## Sn3SeS3 (#11), hole transport
r²SCAN with spin–orbit coupling results
remark: The undoped crystal's own electrons and holes change the coefficient by 10 μV/K or more up to 10¹⁹ per cm³ at 300 K, up to 10²⁰ at 600 K and up to 10²⁰ at 900 K, and the second set's often at heavier doping and lower temperature too. Those values, of which some even have their sign reversed, hang on the overlap, and on giving electrons and holes the same relaxation time. r2SCAN can close a real gap. HSE06 gives these bands a gap of 0.20 eV
Seebeck coefficient at 300 K (doping 1e+18 per cm³): 42 μV/K
Seebeck coefficient at 300 K (doping 1e+19 per cm³): 78 μV/K
Seebeck coefficient at 300 K (doping 1e+20 per cm³): 56 μV/K
Seebeck coefficient at 300 K (doping 1e+21 per cm³): 13 μV/K

## scheelite-type BaMoO4, CB electrons
HSE06 with spin–orbit coupling results
Seebeck coefficient at 300 K (doping 1e+18 per cm³): -693 μV/K
Seebeck coefficient at 300 K (doping 1e+19 per cm³): -495 μV/K
Seebeck coefficient at 300 K (doping 1e+20 per cm³): -302 μV/K
Seebeck coefficient at 300 K (doping 1e+21 per cm³): -138 μV/K

## CaTi4O9 (#85), hole transport
HSE06 with spin–orbit coupling results
Seebeck coefficient at 300 K (doping 1e+18 per cm³): 764 μV/K
Seebeck coefficient at 300 K (doping 1e+19 per cm³): 566 μV/K
Seebeck coefficient at 300 K (doping 1e+20 per cm³): 368 μV/K
Seebeck coefficient at 300 K (doping 1e+21 per cm³): 175 μV/K

## Zr(HPO3)2 (P-3), electrons
HSE06 with spin–orbit coupling results
Seebeck coefficient at 300 K (doping 1e+18 per cm³): -534 μV/K
Seebeck coefficient at 300 K (doping 1e+19 per cm³): -338 μV/K
Seebeck coefficient at 300 K (doping 1e+20 per cm³): -159 μV/K
Seebeck coefficient at 300 K (doping 1e+21 per cm³): -55 μV/K

## Mg6SnO8 (#225), CB electrons
r²SCAN with spin–orbit coupling results
Seebeck coefficient at 300 K (doping 1e+18 per cm³): -364 μV/K
Seebeck coefficient at 300 K (doping 1e+19 per cm³): -177 μV/K
Seebeck coefficient at 300 K (doping 1e+20 per cm³): -51 μV/K

## Cu2CdSiSe2S2 (#5), CB electrons
r²SCAN with spin–orbit coupling results
Seebeck coefficient at 300 K (doping 1e+18 per cm³): -265 μV/K
Seebeck coefficient at 300 K (doping 1e+19 per cm³): -102 μV/K
Seebeck coefficient at 300 K (doping 1e+20 per cm³): -29 μV/K

## Hg3O2Cl2 (#14), hole transport
HSE06 with spin–orbit coupling results
Seebeck coefficient at 300 K (doping 1e+18 per cm³): 664 μV/K
Seebeck coefficient at 300 K (doping 1e+19 per cm³): 466 μV/K
Seebeck coefficient at 300 K (doping 1e+20 per cm³): 276 μV/K
Seebeck coefficient at 300 K (doping 1e+21 per cm³): 116 μV/K

## Ba2Ca2BiSbS (I4mm), holes
HSE06 with spin–orbit coupling results
Seebeck coefficient at 300 K (doping 1e+18 per cm³): 399 μV/K
Seebeck coefficient at 300 K (doping 1e+19 per cm³): 208 μV/K
Seebeck coefficient at 300 K (doping 1e+20 per cm³): 63 μV/K
Seebeck coefficient at 300 K (doping 1e+21 per cm³): 14 μV/K